crystal & symmetry & case & functional & remark & result & lab value \\
\hline
C15 TaV$_2$ & Fd$\bar{3}$m, #227 & neutral tantalum vacancy defect, 24-atom cell & LAK & doubtful: the average over energy may be far from the value at the Fermi level itself, and can even change the other way & near-Fermi-level density of states (DOS, window half-width ≈ 0.4 eV) 1.104 states/eV per atom & - \\
zinc-blende InBi(110) slab & - & 4.7 Å film & DFT-LDA & - & electron affinity 3.9 eV & - \\
monoclinic In1 N6 Sc5 & P2/m, #10 & neutral nitrogen vacancy defect (site 3 of 4), 24-atom cell & r2SCAN meta-GGA & - & calculated widest gap in the density of states around E$_F$ 0.524 eV; calculated HOMO-LUMO energy gap ΔE$_{HL}$ 0.000 eV & - \\
orthorhombic As1 Ga1 In1 N1 & I2$_1$2$_1$2$_1$, #24 & - & DFT (PBEsol) & - & density ρ 6.175 g/cc; mean NN distance 2.160 Å; lattice parameter a 5.206 Å; b-axis lattice constant 5.410 Å; cell parameter along the c axis 10.44 Å; mean separation ⟨d⟩ between arsenic and its 4 closest neighbors 2.528 Å & - \\
beta-Sn(110) slab & - & 6.3 Å film & DFT (PBEsol) & doubtful: it includes the strain energy of another functional's geometry & specific surface energy 0.7 J m⁻² & Sn (I41/amd): mean surface energy = 0.685 J/m² (solid-vapour, at the melting point) \\
α-LiAlO$_2$ & R$\bar{3}$m, #166 & neutral oxygen vacancy defect, 28-atom cell, from the pure elements & DFT-LDA & - & formation enthalpy 7.5 eV & - \\
tetragonal Cr1 Mg1 O4(110) slab & I4$_1$/amd, #141 & 4.7 Å film & r2SCAN meta-GGA & doubtful & ionization potential (IP) 8.0 eV & - \\
monoclinic Ge1 Pb1 S3 & P2$_1$/c, #14 & - & HSE06@PBE & - & calculated lowest direct band-gap energy E$_{dir}$ 2.684 eV & band gap = 2.57 eV (monoclinic) \\